Simulation summary

- MoWTi₂C₃ in No. 1, Ta_Mo center, 1 out of 4: r2SCAN meta-GGA lattice constant a 3.050 angstrom, unit-cell edge length b 5.264 angstrom, cell length c 5.268 angstrom, mean dopant–neighbour distance over the 4 closest atoms 2.143 angstrom, relative change in volume per atom 0.620 %
- molybdite (molybdenum trioxide), Pd_Mo center, dopant: Pd, 25%: PBEsol+U+SOC net μ_spin per cell 2.053 μB, maximum local spin moment 0.740 μB, magnitude of the largest atomic orbital magnetic moment 0.017 μB
- AlTa (101̄0) in No. 194, 12.6-Å-thick slab: TM vacuum work function 4.43 eV
- ScVO₄ (scandium vanadate) in No. 15, Bi_V center, 1 out of 4: DFT-LDA (remark: doubtful: it includes the strain energy of another functional's geometry) substitution energy 7.15 eV
- zinc-blende boron phosphide, Br_P center, 1 out of 27: SCAN+rVV10 (remark: doubtful: the moment doesn't fit the electron count, so bands are partly filled on this k-mesh) net μ_spin per cell 0.666 μB, maximum local spin moment 0.044 μB
- Ag₁₀ScMg in No. 44: TM (remark: doubtful: it includes the strain energy of another functional's geometry) formation enthalpy -0.08 eV per atom
- WNbTaSi₆ (100) in No. 42, 6.9-Å-thick slab: MACE-MPA-0 (machine-learned potential) surface energy γ 1.79 J m⁻²
- CoGa2 in P21/m, Al substituting for Ga (11-fold site), 1 in 24: HSE06 hybrid DFT near-Fermi-level density of states (DOS, window half-width ≈ 0.4 eV) 0.223 states/eV per atom
- NbTa₄CN₄ in No. 156, Mo_Nb center, 1 out of 4: r2SCAN meta-GGA near-Fermi-level density of states (DOS, window half-width ≈ 0.4 eV) 0.275 states/eV per atom
- ZnNiIrTa in No. 119: DFT (PBEsol) (remark: without LO-TO splitting) highest optical phonon frequency at Γ 222 cm^-1
- W4C3 in R-3m, neutral W interstitial, 28-atom cell: MS-B86bl near-Fermi-level density of states (DOS, window half-width ≈ 0.4 eV) 0.434 states/eV per atom
- Al₂NiSr in No. 63: PET-OMat-S (machine-learned potential) formation enthalpy -0.42 eV per atom
- alpha-NaVO3 in C2/c, N substituting for O (2-fold site), 1 in 24: DFT (PBEsol) net μ_spin per cell 1 μB, maximum local spin moment 0.523 μB
- MoW₃S₄Te₄, atomically thin sheet: HSE06 hybrid DFT IP 5.40 eV
- ordered Mg₀.₅Zn₀.₅Se in No. 8, neutral Vac_Zn center (site 1 of 3), 24-atom host supercell: r2SCAN meta-GGA average outward displacement of the defect's nearest neighbors 0.064 angstrom, largest displacement of a host atom 0.238 angstrom
- Al₃Fe₂Si in No. 227, Ge_Si center, 1 out of 4: r2SCAN+rVV10 substitution energy 1.04 eV